Simulation summary

zinc-blende ZnSe, arsenic substituting for selenium, charge -1, defect conc. 1E20 cm-3, w/o free-carrier scattering; HSE06 (partly with r²SCAN force constants) + T-matrix and Boltzmann transport (remark: the same calculation in r2SCAN missed its lab check on dopants that give free carriers; the defect's scattering is probably a little low; the change in the bonds probably reaches beyond the atoms calculated); relative decrease in lattice thermal conductivity κL at room temperature 6.0 %; excess thermal resistivity at room temperature 3.6 m K/kW
zinc-blende InP in F-43m, Cl on P's site, neutral, Cl relaxed off the site, like an interstitial beside a vacancy, 1e20 defects/cm³; PBEsol (partly with r²SCAN force constants) + T-matrix and Boltzmann transport (remark: the same calculation in r2SCAN missed its lab check; rough, as an atom is too loosely held to be harmonic); relative decrease in lattice thermal conductivity κL at room temperature 77 %; excess thermal resistivity at room temperature 66 m K/kW
beta-Ga2O3 in C2/m, Nb on Ga's site, octahedral Ga site, charge +1, 1 unpaired electron, no free-carrier scattering, 1e20 defects/cm³, averaged over directions; r²SCAN + T-matrix and Boltzmann transport (remark: this method missed its lab check on dopants that give free carriers; the defect's scattering is probably a little low; leaves out scattering by the defect's spin or reorientation; probably a little high, from the phonon mesh); relative decrease in lattice thermal conductivity κL at room temperature 9.2 %; excess thermal resistivity at room temperature 5.4 m K/kW
ZnTe in F-43m, As on Te's site, charge -1, no free-carrier scattering, 1e20 defects/cm³; PBEsol (partly with r²SCAN force constants) + T-matrix and Boltzmann transport (remark: the same calculation in r2SCAN missed its lab check on dopants that give free carriers; the defect's scattering is probably a little low); relative decrease in lattice thermal conductivity κL at room temperature 10 %; excess thermal resistivity at room temperature 5.4 m K/kW